Simulation summary

Within r2SCAN, a (110)-oriented β-Ca3Al2N4 surface (Ca-terminated, with N beneath, from the bulk band edges) is found to have a conduction band minimum below the vacuum level of 0.26 eV.

The (100) surface of BaGd2O4 (Pnma) (ending in half a plane of Ba over O, from the bulk band edges) was studied in HSE06, where its conduction band minimum below the vacuum level equals -0.66 eV.

Within r2SCAN, a (10-10)-oriented RbPbIO6 surface (P6322) (terminated by Pb (out of PbI), with 2 O, 2 O, I (out of PbI) and 2 O beneath, from the bulk band edges) is found to have a conduction band minimum below the vacuum level of 4.48 eV.

a (001)-oriented LaTaON2 surface (Fmmm) (LaN-terminated, with TaON beneath, from the bulk band edges) was studied in HSE06, where its conduction band minimum below the vacuum level equals 1.47 eV.